[PBEsol+D3] GaAs, under +6.75% shear between [001] and [110]: energy relative to the unstrained cell = 17.43 meV/atom, shear stress = 3.647 GPa
[r2SCAN] PbSe2 in #205, +2.4% (111) biaxial strain: energy relative to the unstrained cell = 3.522 meV/atom, mean in-plane stress, positive in tension = 0.758 GPa
[r2SCAN] Mg2Cd2HgTe5 in R3m, -3.6% biaxial strain in the (0001) plane, other dimensions held: energy relative to the unstrained cell = 27.78 meV/atom, mean in-plane stress, positive in tension = -3.834 GPa
[PBEsol] Ag3PS4 in #31, +0.5% (100) biaxial strain: energy relative to the unstrained cell = 0.284 meV/atom, mean in-plane stress, positive in tension = 0.442 GPa
[GFN1-xTB (tight binding)] wurtzite BAs, +0.5% (10-10) biaxial strain: energy relative to the unstrained cell = 0.787 meV/atom, mean in-plane stress, positive in tension = 1.927 GPa
[PET-MAD-S 1.6 (machine-learned potential)] Zn4ScCa in #47, +1% (001) biaxial strain: energy relative to the unstrained cell = 1.373 meV/atom, mean in-plane stress, positive in tension = 1.159 GPa
[PET-OMat-S (machine-learned potential)] wurtzite-stannite Cu2MgSiSe4, under +6.75% shear between [010] and [100]: energy relative to the unstrained cell = 6.813 meV/atom, shear stress = 1.429 GPa
[PET-MAD-S 1.6 (machine-learned potential)] MoPt2-type VPt2 in Immm, +2% biaxial strain in the (001) plane: energy relative to the unstrained cell = 12.60 meV/atom, mean in-plane stress, positive in tension = 6.898 GPa
[PBEsol] CaNb2O6 in C2/m, +1% biaxial strain in the (001) plane: energy relative to the unstrained cell = 1.821 meV/atom, mean in-plane stress, positive in tension = 2.135 GPa
[CHGNet 0.3.0 (machine-learned potential)] SnCSi in #44, +1.2% (001) biaxial strain: energy relative to the unstrained cell = 1.389 meV/atom, mean in-plane stress, positive in tension = 1.127 GPa
[PBEsol] BiNbO4 in Cmc21, +2.25% uniaxial strain along [010], other dimensions held: energy relative to the unstrained cell = 2.172 meV/atom, uniaxial stress, positive in tension = 2.173 GPa
[r²SCAN+SOC] ZnHgSSe in #160, -1.5% (0001) biaxial strain: energy relative to the unstrained cell = 3.432 meV/atom, mean in-plane stress, positive in tension = -1.528 GPa
[rVV10] ZrTe2S6 in C2/m, -3% biaxial strain in the (001) plane, other dimensions held: energy relative to the unstrained cell = 12.82 meV/atom, mean in-plane stress, positive in tension = -2.978 GPa
[r2SCAN] BaSr5SSe3Te2 in Cm, -2.4% uniaxial strain along [100], other dimensions held: energy relative to the unstrained cell = 5.772 meV/atom, uniaxial stress, positive in tension = -2.412 GPa
[MACE-MPA-0 (machine-learned potential)] rhombohedral perovskite CuLaO3, ε_[11-20] = +1.2%, uniaxial: energy relative to the unstrained cell = 0.779 meV/atom, uniaxial stress, positive in tension = 1.759 GPa
[LDA] SrCO3 in #160, uniaxial ε_[0001] = +1.5%, ε⊥ = 0: energy relative to the unstrained cell = 0.207 meV/atom, uniaxial stress, positive in tension = 0.808 GPa